According to GGA-PBEsol, polar orthorhombic (Pca21) Hf0.5Zr0.5O2 with Al on 6.25% of the cation sites, Ge on 3.12% of the cation sites and compensating vacancies on 1.56% of the O sites (stress-free, one quasi-random Zr15Hf14Al2GeO63 cell, uniform polarization reversal with the polar and spacer layers swapping roles) (remark: not checked against measurements) has a polarization reversal barrier of 30.6 meV per formula unit, an energy of the switched state relative to the initial state, with the dopant sites unchanged of 19.8 meV per formula unit and a Ps = ΔP/2 along the c axis of 38.5 μC/cm². At the GGA-PBEsol level, polar orthorhombic ZrO₂ (space group Pca2₁) ((001) film, 0% biaxial strain, homogeneous switching via the tetragonal phase) (remark: not checked against measurements) shows a polarization reversal barrier of 43.7 meV per formula unit and a Ps = ΔP/2 along the c axis of 54.5 μC/cm². According to r2SCAN+rVV10, boron-doped wurtzite Al₀.₇₅Sc₀.₂₅N (2.08% of cation sites) (σ = 0, Al₃₅Sc₁₂BN₄₈ SQS (one configuration), lowest path found for P reversal of 48 f.u., no constraint on the path) (remark: not checked against measurements) has a polarization reversal barrier of 68.4 meV per formula unit. At the r2SCAN meta-GGA level, polar orthorhombic (Pca21) HfO2 with B on 6.25% of the cation sites and compensating vacancies on 1.56% of the O sites (stress-free, one quasi-random Hf30B2O63 cell, lowest unconstrained path found for polarization reversal in 32 formula units) (remark: not checked against measurements) shows a polarization reversal barrier of 64.8 meV per formula unit. According to GGA-PBEsol, gadolinium-doped wurtzite GaN (8.33% of cation sites) ((0001)-oriented film at 0% epitaxial strain, biaxial, one Ga₄₄Gd₄N₄₈ special quasirandom structure, uniform switching through the hexagonal layered (h-BN-type) phase) (remark: not checked against measurements) has a polarization reversal barrier of 485.8 meV per formula unit and an energy of the switched state relative to the initial state, with the dopant sites unchanged of 0.4 meV per formula unit. According to GGA-PBEsol, polar orthorhombic (Pca21) Hf0.5Zr0.5O2 with Al on 6.25% of the cation sites, Ce on 3.12% of the cation sites and compensating vacancies on 1.56% of the O sites (stress-free, one quasi-random Zr15Hf14Al2CeO63 cell, uniform polarization reversal with oxygen crossing the cation planes, through Pbcm) (remark: not checked against measurements) has a polarization reversal barrier of 145.8 meV per formula unit, an energy of the switched state relative to the initial state, with the dopant sites unchanged of 22.1 meV per formula unit and a Ps = ΔP/2 along the c axis of 74.4 μC/cm². According to r2SCAN+rVV10, indium-doped wurtzite AlN (33.3% of cation sites) ((0001) thin film, 0% epitaxial strain, one Al₃₂In₁₆N₄₈ SQS supercell, lowest unconstrained path found for ferroelectric switching of 48 f.u.) (remark: not checked against measurements) has a polarization reversal barrier of 95.8 meV per formula unit. At the r2SCAN+rVV10 level, wurtzite GaN with Sc on 50% of the cation sites, with the dopants filling adjacent basal planes in turn (stress-free, Ga24Sc24N48 cell, lowest unconstrained path found for polarization reversal in 48 formula units) (remark: not checked against measurements) shows a polarization reversal barrier of 77.1 meV per formula unit. According to DFT-LDA, Al,Ce-codoped polar orthorhombic (Pca2_1) HfO₂ with Al on 6.25% and Ce on 3.12% of the cation sites and compensating vacancies on 1.56% of the O sites (zero external stress, single Hf₂₉Al₂CeO₆₃ SQS cell, concerted ferroelectric switching by O migration across the cation layers via Pbcm) (remark: not checked against measurements; includes an atom's hop to another site) has a polarization reversal barrier of 155.3 meV per formula unit, an energy of the switched state relative to the initial state, with the dopant sites unchanged of 16.9 meV per formula unit and a Ps = ΔP/2 along the c axis of 75.7 μC/cm². At the HSE06 on r2SCAN+rVV10 geometries level, polar orthorhombic (Pca21) ZrO2 with Sc on 6.25% of the cation sites and compensating vacancies on 1.56% of the O sites (stress-free, one quasi-random Zr30Sc2O63 cell, lowest unconstrained path found for polarization reversal in 32 formula units) (remark: not checked against measurements; its saddle is one of uniform reversal) shows a polarization reversal barrier of 28.7 meV per formula unit. According to HSE06 on r2SCAN+rVV10 geometries, lanthanum-doped wurtzite AlN (8.33% of cation sites) ((0001) thin film, -1% epitaxial strain, one Al₄₄La₄N₄₈ SQS supercell, lowest unconstrained path found for ferroelectric switching of 48 f.u.) (remark: not checked against measurements) has a polarization reversal barrier of 50.5 meV per formula unit. According to DFT-LDA, polar orthorhombic (Pca21) Hf₀.₅Zr₀.₅O₂ with Sc on 6.25% of the cation sites and compensating vacancies on 1.56% of the O sites ((111) film, -3% biaxial strain, Hf₁₅Zr₁₅Sc₂O₆₃ SQS cell, homogeneous polarization switching via the tetragonal phase) (remark: not checked against measurements; probably an upper bound) has a polarization reversal barrier of 20.5 meV per formula unit. At the r2SCAN meta-GGA level, polar orthorhombic (Pca21) ZrO₂ with Ca on 3.12% of the cation sites and compensating vacancies on 1.56% of the O sites ((111) thin film, +3% epitaxial strain, one Zr₃₁CaO₆₃ SQS supercell, lowest unconstrained path found for ferroelectric switching of 32 f.u.) (remark: not checked against measurements) shows a polarization reversal barrier of 9.7 meV per formula unit. According to r2SCAN+rVV10, (Be, Hf)-codoped w-AlN with Be on 4.17% and Hf on 4.17% of cation sites (σ = 0, Al₄₄Be₂Hf₂N₄₈ SQS (one configuration), lowest path found for P reversal of 48 f.u., no constraint on the path) (remark: not checked against measurements) has a polarization reversal barrier of 83.6 meV per formula unit. At the r2SCAN meta-GGA level, indium-doped wurtzite GaN (33.3% of cation sites) ((0001) thin film, +3% epitaxial strain, one Ga₃₂In₁₆N₄₈ SQS supercell, lowest unconstrained path found for ferroelectric switching of 48 f.u.) (remark: not checked against measurements) shows a polarization reversal barrier of 91.0 meV per formula unit. At the GGA-PBEsol level, wurtzite GaN with Sc on 50% of the cation sites (stress-free, one quasi-random Ga24Sc24N48 cell, lowest unconstrained path found for polarization reversal in 48 formula units) (remark: not checked against measurements) shows a polarization reversal barrier of 48.7 meV per formula unit. According to r2SCAN meta-GGA, polar orthorhombic (Pca21) Hf0.5Zr0.5O2 with Te on 3.12% of the cation sites (stress-free, one quasi-random Zr16Hf15TeO64 cell, lowest unconstrained path found for polarization reversal in 32 formula units) (remark: not checked against measurements) has a polarization reversal barrier of 62.4 meV per formula unit. At the GGA-PBEsol level, scandium-doped wurtzite AlN (41.7% of cation sites) ((0001)-oriented film at -2% epitaxial strain, biaxial, one Al₂₈Sc₂₀N₄₈ special quasirandom structure, uniform switching through the hexagonal layered (h-BN-type) phase) (remark: not checked against measurements) shows a polarization reversal barrier of 254.7 meV per formula unit and an energy of the switched state relative to the initial state, with the dopant sites unchanged of -2.4 meV per formula unit. According to r2SCAN meta-GGA, Pca2₁ ZrO₂:N (3.12% anion-site substitution, 1.56% of O sites vacant for charge compensation) (Zr₃₂O₆₁N₂ cell at zero stress, coherent polarization reversal along the Pbcm pathway, O ions moving across the cation planes) (remark: not checked against measurements) has a polarization reversal barrier of 156.1 meV per formula unit, an energy of the switched state relative to the initial state, with the dopant sites unchanged of 18.2 meV per formula unit and a Ps = ΔP/2 along the c axis of 67.6 μC/cm². At the r2SCAN+rVV10 level, wurtzite AlN with B on 16.7% of the cation sites (stress-free, one quasi-random Al40B8N48 cell, lowest unconstrained path found for polarization reversal in 48 formula units) (remark: not checked against measurements) shows a polarization reversal barrier of 81.3 meV per formula unit. According to r2SCAN+rVV10, polar orthorhombic (Pca21) Hf₀.₅Zr₀.₅O₂ with Ca on 3.12% of the cation sites and compensating vacancies on 1.56% of the O sites ((111)-oriented film at -1% epitaxial strain, biaxial, one Zr₁₆Hf₁₅CaO₆₃ special quasirandom structure, uniform switching through the Pbcm phase, oxygen ions passing through the cation planes) (remark: not checked against measurements) has a polarization reversal barrier of 146.3 meV per formula unit, an energy of the switched state relative to the initial state, with the dopant sites unchanged of 1.2 meV per formula unit, a Ps = ΔP/2 along the c axis of 65.0 μC/cm² and an OOP spontaneous polarization of 38.3 μC/cm². At the r2SCAN+rVV10 level, Ti-alloyed polar Pca2₁ Hf₀.₅Zr₀.₅O₂ with Ti on 6.25% of cation sites ((111) thin film, +1% epitaxial strain, one Hf₁₅Zr₁₅Ti₂O₆₄ SQS supercell, lowest unconstrained path found for ferroelectric switching of 32 f.u.) (remark: not checked against measurements) shows a polarization reversal barrier of 46.5 meV per formula unit. According to HSE06 on r2SCAN+rVV10 geometries, C-alloyed polar Pca2₁ Hf₀.₅Zr₀.₅O₂ with C on 6.25% of cation sites (σ = 0, Hf₁₅Zr₁₅C₂O₆₄ SQS (one configuration), lowest path found for P reversal of 32 f.u., no constraint on the path) (remark: not checked against measurements) has a polarization reversal barrier of 37.5 meV per formula unit. According to HSE06 on r2SCAN+rVV10 geometries, wurtzite GaN with B on 4.17% of the cation sites ((0001) film at +2% biaxial strain, one quasi-random Ga46B2N48 cell, uniform polarization reversal through the layered hexagonal structure) (remark: not checked against measurements) has a polarization reversal barrier of 457.8 meV per formula unit.